BaZn₂Ga (R3̄m) by DFT (r2SCAN) → electron occupation of the 5p subshell per barium atom 6.0, occupied Ba 5p band center relative to the Fermi level -14.08 eV, electron occupation of the 3d subshell per zinc atom 10, occupied Zn 3d band center relative to the Fermi level -7.68 eV, electron occupation of the 4s subshell per gallium atom 1.6, occupied Ga 4s band center relative to the Fermi level -6.68 eV